DFT results

hybrid DFT (HSE06) gives near-interfacial V_O in an amorphous HfO2/InGaZn4O7 bilayer, both layers amorphous (within a-HfO2, 1.8 Å beyond interface 1, first shell of 3 Hf) (remark: one site in one model; shallow levels aren't counted; the defect moves or rebonds away from this site; a lower structure may be missing) a Fermi-level-independent charge state in the band gap of amorphous InGaZn4O7 of 2 e.

hybrid DFT (HSE06) gives V_O with added F near the a-Al2O3/a-InGaZn4O7 interface (in the amorphous Al2O3, 5.2 Å away from interface 1) (remark: one site in one model; shallow levels aren't counted; includes a wider rearrangement of the stack) a Fermi-level-independent charge state in the band gap of amorphous InGaZn4O7 of 1 e.